Calculated properties

elementary step Ir(cyclo[C(CH2CH2)CHCHCHCH])(COD)* → Ir(COD)* + cyclo[C(CH2CH2)CHCHCHCH]* over Ir(100), cod: 1,5-cyclooctadiene; r2SCAN+rVV10//rev-vdW-DF2 (remark: the same calculation in rev-vdW-DF2 missed its lab check; an adsorbate's ring lies on the surface, and has nearly left its metal; close to its periodic image, so may depend on the cell's size; the barrier may be far too high, as the path may not begin at the reactant's lowest pose; no saddle, as the path falls straight to the products); Ea along the proposed path (from the adsorbed reactant): 0.59 eV
atomic H adsorbed on Si-terminated Mo3Si(110) precovered with 17.7 F per nm², 1.35 nm² cell; optB88-vdW//rev-vdW-DF2 (remark: the same calculation in rev-vdW-DF2 missed its lab check on clean surfaces; the surface itself rearranges); formation energy relative to H2(g): 0.11 eV; adsorption energy relative to that on the clean surface (positive = destabilized): 0.14 eV
monoclinic HfO2 in P21/c, Os on Hf's site, charge +3, spin 1/2, about C1 symmetry, nucleus: Os with 7 O at 1.83 to 2.16 Å, part of the defect and with the most spin; PBEsol on HSE06 geometries (remark: transition-metal guests' couplings missed their lab check; much of the isotropic part may be the PAW potential's error; the PAW potential made test molecules' isotropic parts too large; the orbital term is left out, and may be large; the isotropic part lacks core polarization); isotropic part of the ¹⁸⁹Os hyperfine tensor: -180 MHz
(0001)-oriented α-Al2O3 with its surface hydroxylated to 15.3 bridging OH per nm², O atom (bonded to W; accepting an H bond from O) of intact adsorbed WOCl4, 0.73 nm⁻² coverage; r2SCAN on r2SCAN+rVV10 geometries (remark: a bond of the surface opens); net Bader charge of the oxygen atom in the ground state: -0.80 e
SnO2 in the amorphous state, one H2 molecule, at one cell's bottleneck, in a ring of 4 Sn and 4 O atoms, centred 1.57 Å from the nearest atom of the undisturbed glass, closest contact H to O 1.82 Å; r2SCAN on r2SCAN+rVV10 geometries (remark: not checked against measurements; a learned potential made the glass; bonds of the glass change; for the intact gas, which may also react with the glass); activation energy of permeability (peak of the lowest-barrier path across the glass, gas-phase reference): 2.09 eV; migration barrier from the lowest-energy site to the highest saddle point on the most favorable path through the glass: 1.76 eV
monoclinic ZrO2 in No. 14, aluminum substitutional on zirconium adjacent to a fluorine interstitial defect (Al(Zr)–F(i)), charge -1, spin 1/2, about C1 symmetry, nucleus: O with 3 Zr at 2.06 to 2.15 Å, 2.49 Å from the atom with the most spin; r2SCAN on HSE06 geometries (remark: this charge is never the stable one); electric quadrupole interaction constant eQV_zz/h of O-17: -0.89 MHz; net spin within the atom's Voronoi cell: 0.041 electrons
Ga2O3 in the amorphous state, O atom (bonded to 4 Ga at 1.96 to 2.06 Å), quenched structure 6, no defects; DFT (r2SCAN) (remark: such values missed their lab check; a learned potential made the glass); ¹⁷O quadrupolar coupling constant C_Q: -1.85 MHz; EFG tensor asymmetry: 0.46
clean Pd(111), ordered monolayer of the amine C8H19N (R-NH2 → RNH2*, R = octyl); rev-vdW-DF2 (remark: this kind of calculation missed its lab check; r2SCAN+rVV10's magnetism here may be an artefact); optimal packing density among 3.81, 4.36 and 5.09 (lowest energy per molecule): 3.81 molecules/nm²
wurtzite AlN in No. 186, carbon substitutional on nitrogen adjacent to a calcium substitutional on aluminum (C(N)–Ca(Al)), charge +4, C1 symmetry, local vibrational mode: the only one, mainly a stretch of N-C; DFT (r2SCAN); proportion of the vibrational mode's kinetic energy localised on the carbon of the defect: 0.58; fractional contribution to the kinetic energy of the mode from one nitrogen atom located 1.17 Å from the defect carbon: 0.42; vibration angle of the defect's C atom with respect to the c-axis: 66 degrees
rhombohedral AlLaO3, rhenium substitutional on aluminum (Re(Al)), atoms exchanged with reservoirs of the pure elements; hybrid DFT (HSE06) (remark: a hybrid suits this metal reservoir poorly; not checked against measurements); defect formation energy E^f for a mid-gap Fermi level: 5.40 eV; most stable charge state with the Fermi level at midgap: 1 e; formation energy at the VBM for charge state +4: -2.85 eV; formation energy at the VBM for charge state +3: -1.52 eV; formation energy at the VBM for charge state +2: 0.32 eV; formation energy at the VBM for charge state +1: 2.66 eV
OH-terminated α-cristobalite SiO2(101) with 4.9 OH nm⁻² as single silanols, reaction Zn-O-H* + ZnEt2 → Zn-O-ZnEt* + C2H6 (next cycle's ligand exchange; following O-H* + ZnMe2 → O-ZnMe* + CH4 and then O-ZnMe* + H2O → O-Zn(OH)* + CH4; the grafted Zn is bonded to one O and one OH of the surface), periodic cell with a 1.63 nm² cross section; transition-state theory on rev-vdW-DF2//r2SCAN+rVV10 (remark: r2SCAN+rVV10 missed its lab check on barriers; a barrierless path may exist; the reference surface relaxed to a lower form); log10 of the gas-surface reaction rate per available site (s⁻¹) at a reactant partial pressure of 1 Torr and 100 °C: -5.7; log10 of the gas-surface reaction rate per available site (s⁻¹) at a reactant partial pressure of 1 Torr and 200 °C: -4.3; log10 of the gas-surface reaction rate per available site (s⁻¹) at a reactant partial pressure of 1 Torr and 300 °C: -3.4; log10 of the gas-surface reaction rate per available site (s⁻¹) at a reactant partial pressure of 1 Torr and 400 °C: -2.7; base-10 logarithm of the forward reaction rate constant (s⁻¹) from the adsorbed complex at 100 °C: -0.4; base-10 logarithm of the forward reaction rate constant (s⁻¹) from the adsorbed complex at 200 °C: 2.4
the reaction Rh(acac)(cod)* → Rh(cyclo[CH2CH2CHCHCH2CHCHCH])(acac)* + H* on Rh(211) precovered with 4.5 Si per nm², 1.78 nm² cell, acac: acetylacetonate, cod: 1,5-cyclooctadiene; rev-vdW-DF2 (remark: this method missed its lab check on clean surfaces' barriers); activation barrier relative to the adsorbed reactant: 0.93 eV; transition-state energy referenced to the vapour-phase reactant: -2.26 eV
wet-etch step in which aqueous HF2⁻ breaks the Al-O bond of the Al2O3 cluster model AlF2(H2O)-OAl(OH)2(H2O), 1 M etchant, 3 more waters treated explicitly, bond from the metal to the incoming group forms first; ωB97M-V/SMD//B3LYP-D4 (remark: this method missed its lab check; includes the metal's uptake of water; the metal may hold too few waters; forms with a further bridge, which can be much lower, were left out); product-complex free energy at 25 °C, referenced to the free reactants: -60.5 kJ/mol
β-Si3N4, carbon substitutional on silicon adjacent to a titanium substitutional on silicon (C(Si)–Ti(Si)), total magnetic moment 1 μB for q = -1 and 0 μB for q = -2, metastable configuration at q = -2; hybrid DFT (HSE06) (remark: it has rearranged away from the named sites; a lower electronic state was found; the carrier changes its orbital on the way; one vibration describes it poorly; such barriers missed their lab check, and real ones can be far lower); Marcus-theory energy barrier to electron capture, initial charge -1: 0.02 eV; nonradiative hole capture barrier in the Marcus approximation, charge state -2 before capture: 1.08 eV
transition state of the gas-phase protolysis TaHCp2(OH)2 + H2O → TaCp2(OH)3 + H2, singlet reaction channel; ωB97X-D3(BJ); distance between the Ta and H atoms of the bond being broken: 2.02 Å; Mayer bond order of the scissile tantalum–hydrogen bond: 0.44; distance between the H and O atoms of the bond being broken: 1.30 Å; Mayer bond order of the scissile hydrogen–oxygen bond: 0.34; r(Ta–O) for the bond being formed: 2.20 Å; Mayer bond index for the forming Ta-O bond: 0.56
zinc-blende GaAs in No. 216, beryllium substitutional on gallium adjacent to an oxygen substitutional on arsenic (Be(Ga)–O(As)), charge 0, C3v symmetry, local vibrational mode: the 2nd highest of 3, 2-fold degenerate; PBEsol at r2SCAN's lattice; vibrational wavenumber in the harmonic approximation using a cell with 64 sites and a single k point: 391 cm-1
otherwise H-passivated Si(001)-(2×1) surface, band of the symmetric Ge-H stretch of GeH2 bonded to Ge and Si (one mode per cell) at the reacting site after the step Ge2H6(g) → Ge2H5* + H* (at the two atoms of one dimer (bare Si and bare Si)), lateral cell size 2.4 nm²; rev-vdW-DF2 (remark: the product may have lower forms); harm. freq.: 2005 cm-1
amorphous ternary oxide containing gallium and zinc in a mole ratio of 2 to 1, O atom (bonded to 3 Ga and 1 Zn; 2.61 Å from the defect) at an O vacancy holding one H (charge -1; as H on metal; the missing O was bonded to 3 Ga; nearest metals Ga at 1.7 Å, Ga at 1.8 Å, Ga at 2.2 Å, Zn at 2.9 Å and Ga at 3.1 Å); DFT (r2SCAN) (remark: not checked against measurements; a learned potential made the glass; metals trap two of the electrons; without the cell's charged background, about 0.2 eV higher per unit of positive charge; with the core hole its sign may differ); ΔEB(O 1s, initial state) with respect to the pristine-film O average: 0.03 eV; initial-state O 1s core-level binding energy shift relative to the same atom in the defect-free structure: -0.09 eV
Ge(110) with a full layer of H, one on each top Ge atom, etch step Br2(g) → Br (held as an anion, near the surface but with no covalent bond to it) + Br (on the site's own Ge and its neighbour Ge), with the surface's Ge-Ge (the named bond) parted (the first reaction of Br2 near the Ge-Ge chain bond of (*Ge)(*GeH)2GeBr), lateral cell area of 1.36 nm²; RPBE//r2SCAN+rVV10 (remark: not checked against measurements); binding energy of the reactant on the surface before reaction (negative if bound): -0.03 eV; product energy with respect to the separated reactants: 1.02 eV
AsO2(C2O4)(OH)²⁻ (aq), distorted tetrahedral, singlet, ligand bound by 1 carboxyl O; ligand, in any protonation state: oxalate; B3LYP-D4/C-PCM with no outer waters; bond distance d(O–H) for the H with the most positive atomic charge: 0.974 Å; ZPE correction: 117.7 kJ/mol; coordination number of As: 4
hydrogen interstitial (H_i) in a-In-Hf-Zn-O with In:Hf:Zn = 3:1:2, 145-atom cell, configuration 6; HISS (remark: a learned potential made the glass; the activation energy is too high, to judge by measurements on In-Ga-Zn oxides; corrected for the glass's own relaxation); long-range migration barrier from the lowest-energy site, charge state +1: 1.76 eV
ZrHfO4 in No. 7, rhodium substitutional on hafnium (Rh(Hf)), polar orthorhombic phase, Hf and Zr in alternate (001) planes, charge 0, spin 1/2, about C1 symmetry, nucleus: O with 1 Rh at 1.94 Å and 2 Zr at 2.06 to 2.21 Å, 1.94 Å from the atom with the most spin; DD-PBE0 on HSE06 geometries; ¹⁷O Fermi contact term: -13.0 MHz; anisotropic part b of the ¹⁷O hyperfine interaction (A∥ = a_iso + 2b): -13.9 MHz; electric quadrupole interaction constant eQV_zz/h of O-17: -6.69 MHz; net spin within the atom's Voronoi cell: 0.068 electrons
unmodified RuAl (110) surface, ordered monolayer of the amine C6H7N (R-NH2 → RNH2*, R = phenyl), coverage 3.99 molecules nm⁻², 2 per surface cell; rev-vdW-DF2 (remark: not checked against measurements; r2SCAN+rVV10's magnetism here may be an artefact); ΔE_rxn per molecule (vs uncoated surface + gas, negative if favourable): -1.15 eV; grafting energy per unit area from the vapour onto the ungrafted surface (negative = favourable): -4.6 eV/nm²; bare-surface work function Φ0: 4.94 eV
hydroxyl-terminated wurtzite ZnO(0001) with bridging OH at a surface density of 5.6 nm⁻², F atom (bonded to B) of intact adsorbed BF3, 0.92 nm⁻² coverage; r2SCAN+rVV10 (remark: the slab has an unscreened polarization field; a bond of the surface opens); r(F-B): 1.36 Å; height relative to the topmost heavy atom of the surface before adsorption: 2.5 Å
Pt diffusing along the Ir(111)/TiN(111) CSL interface (Ti termination), 16:13 lattice match, 13.9° rotation, strains of 0.8% and 0.8% in TiN; DFT (r2SCAN) (remark: this method missed its lab check; an idealized interface; metastable, as the host can rebuild around the defect); energy of the segregated solute minus that at its most stable site in bulk Ir: -0.36 eV
amorphous 1:4:1 indium-gallium-zinc oxide, In atom (neighbours O at 2.08, 2.12, 2.29 and 2.33 Å; nearest metal Ga at 3.09 Å; 3.02 Å from the defect) with the most spin in its sphere at an O vacancy holding one H (charge 0; as H on metal; the missing O was bonded to 1 In and 2 Ga; nearest metals Ga at 1.7 Å, Ga at 2.1 Å, In at 3.0 Å, Ga at 3.2 Å and Ga at 3.3 Å); DFT (r2SCAN) (remark: a learned potential made the glass; it may ionize in a larger cell; this form is never the stable one in HSE06); s-channel spin population in the atom's projector augmented-wave sphere: 0.221 electrons; α minus β p-electron population in the atom's PAW sphere: 0.077 electrons; d-orbital spin population in the atom's PAW sphere: 0.001 electrons
silicon nitride wet-etch step in which aqueous HF with HCl breaks the Si-N bond of the model cluster Si(NH2)(OH)2-NH2, 1 M pre-complexed etchant, +3 explicit H2O, associative route; B3LYP-D4/C-PCM (remark: this method missed its lab check; ωB97M-V's Si-N barriers are far below those from measured etch rates); Gibbs free energy at 25 °C of the upper point relative to the lower point (points taken from the ωB97M-V barrier): 34.3 kJ/mol
Mg,Ta:Hf0.5Zr0.5O2, orthorhombic Pbcn, 6.25% Mg + 12.5% Ta on cation sites, zero pressure, one Hf13Zr13Ta4Mg2O64 SQS; DFT (PBEsol) (remark: not checked against measurements); computed bandgap (counting any defect levels): 3.80 eV
ZrSi2 in Cmcm, Rh migration by the vacancy mechanism, on Si's site, paired with a vacancy of Si, axes c < a < b, rich limits set by the pure elements or spontaneous vacancies, ignoring other compounds; DFT (r2SCAN) (remark: this method missed its lab check; diffusion in real samples may be far faster); activation energy of diffusion with equilibrium vacancies, Zr-rich: 1.74 eV; activation energy of diffusion with equilibrium vacancies, Si-rich: 2.54 eV
SiC in No. 216, boron on the silicon site at the undissociated screw dislocation, Burgers vector 1/2⟨110⟩, line along ⟨110⟩, core structure: glide set, reconstructed with a double period, one defect per 12.3 Å of line; DFT (r2SCAN); nearest-neighbor distance of B in bulk, q = -1: 1.77 Å; Löwdin partial charge of B in the bulk for the -1 charge state: 0.10 e
gaseous Mo(MeCp)(CO)2, name: dicarbonyl(methylcyclopentadienyl)molybdenum; G0W0@ωB97X-D3(BJ)//ωB97X-D3(BJ) (remark: not checked against measurements); binding energy of occupied level 19, counted from the highest, with levels of like energy grouped: 17.9 eV; binding energy of occupied level 20, counted from the highest, with levels of like energy grouped: 18.0 eV; binding energy of occupied level 21, counted from the highest, with levels of like energy grouped: 18.0 eV; binding energy of occupied level 22, counted from the highest, with levels of like energy grouped: 18.4 eV; binding energy of occupied level 23, counted from the highest, with levels of like energy grouped: 21.8 eV; binding energy of occupied level 24, counted from the highest, with levels of like energy grouped: 22.8 eV
AlTa2C in No. 194, lithium diffusing by the vacancy mechanism, occupying the Al lattice site, associated with a missing Al atom; DFT (r2SCAN) (remark: this method missed its lab check; diffusion in real samples may be far faster); activation energy for diffusion including the vacancy formation energy relative to bulk aluminum: 3.95 eV